DFT results

formula & space group & case & theory & result \\
\hline
MoGeSi & P4/mmm & +1.5% biaxial strain in the (001) plane & MACE-MPA-0 (machine-learned potential) & energy relative to the unstrained cell 8.629 meV/atom; mean in-plane stress, positive in tension 6.061 GPa \\
InGa$_{3}$Al$_{2}$N$_{6}$ & Cm & +1% uniaxial deformation along [010] & PET-OMAD-S+D3(BJ) (machine-learned potential) & energy relative to the unstrained cell 0.882 meV/atom; uniaxial stress, positive in tension 2.469 GPa \\
Li$_{4}$TaBiV$_{2}$O$_{12}$ & R3 & +2.4% equibiaxial strain in (0001) & MACE-MPA-0 (machine-learned potential) & energy relative to the unstrained cell 7.100 meV/atom; mean in-plane stress, positive in tension 4.296 GPa \\
beta-tridymite SiO2 & P63/mmc & -1% uniaxial strain along [1-100] & LDA & energy relative to the unstrained cell 0.775 meV/atom; uniaxial stress, positive in tension -1.458 GPa \\